At the r²SCAN+U level, the (100) surface of CaFeScO4 (space group P21/m) shows a surface energy of 1.41 J m⁻².

According to r²SCAN+rVV10, the (110) surface of Rb3AsTe3 (space group C2/c) has a surface energy of 0.24 J m⁻².